With PBE0@PBE, we obtain for BiInSe3 (R3m) a theoretical Eg (direct) of 1.452 eV.
With hybrid DFT (HSE06), we obtain for a thin (100)-oriented layer of ThAgPO (about 8 Å thick (on the ordered crystal's own axes), with Hf for the outermost Th) a theoretical Eg (direct) of 0.896 eV.
With HSE06@PBE, we obtain for HfZrO4 (I-4m2) a theoretical Eg (direct) of 6.239 eV.
Calculations on a (11-20)-oriented MgCdS2 surface (R-3m) (15.2 Å film) with HSE06@PBE yield a theoretical Eg (direct) of 1.838 eV.